First-principles data

PET-OMat-S+D3(BJ) (machine-learned potential) run on GaInS3 (space group No. 36), ε_biax = +0.75% in the (010) plane finished: lowest q = 0 optical phonon frequency ν_opt (minus sign if imaginary) = 40.01 1/cm
r²SCAN run on CdAl4As4Te (space group R3m) finished: lowest q = 0 optical phonon frequency ν_opt (minus sign if imaginary) = 30.51 1/cm, lattice thermal conductivity at 300 K, averaged over x, y and z = 12.04 W/(m K), basal-plane (⊥ c) lattice thermal conductivity at T = 300 K = 16.25 W/(m K), mean phonon thermal conductivity κ_ph at 300 K, excluding phonon-isotope scattering = 12.11 W/(m K)
LDA run on HgAg2GeTe4 (space group No. 82) finished: lowest q = 0 optical phonon frequency ν_opt (minus sign if imaginary) = 18.00 1/cm
CHGNet 0.3.0 (machine-learned potential) run on CoTi3 (space group No. 71) finished: lowest q = 0 optical phonon frequency ν_opt (minus sign if imaginary) = -38.57 1/cm
PET-OMat-S (machine-learned potential) run on Cd5SeTe4 (space group No. 160), ε_biax = -1% in the (0001) plane finished: lowest q = 0 optical phonon frequency ν_opt (minus sign if imaginary) = 20.62 1/cm
PET-OMat-S (machine-learned potential) run on Na6S2Se (space group No. 139) finished: lowest q = 0 optical phonon frequency ν_opt (minus sign if imaginary) = 74.24 1/cm
HSE12s run on Cd3PClI2 (space group No. 6) finished: lowest q = 0 optical phonon frequency ν_opt (minus sign if imaginary) = 25.64 1/cm
HSE06 run on Pb4CGe3 (space group No. 115) finished: lowest q = 0 optical phonon frequency ν_opt (minus sign if imaginary) = 29.42 1/cm